Within rev-vdW-DF2, the band of the C-C stretch of CH bonded to two C and Hf (one mode per cell) at the reacting site before the step O-H* + (O)2Hf(C5H5)(NMe2)* → (O)3Hf(C5H5)* + HNMe2 (earlier: HfCp(NMe2)3 binds at O-H and loses NMe2 as HNMe2, then the grafted group loses NMe2 as HNMe2 to another O-H) on amorphous SiO2 with 4.1 OH per nm² (1.5 nm² cell) (remark: such values missed their lab check in r2SCAN+rVV10; one small patch, and a learned potential made the glass) is found to have a vibrational frequency in the harmonic approximation of 1123 cm-1.